Compound; Case; Theory; Ionization potential (IP) [eV]
byströmite (magnesium antimonate); (110) facet; r2SCAN; 7.68